First-principles data

formula; symmetry; method; remark; GeSi2N4–ZrSi2N4 mixing energy (P21/m endmembers as reference) [meV per atom]
ZrGeSi4N8; Pm, #6; rev-vdW-DF2; doubtful: it includes the strain energy of another functional's geometry; 35.84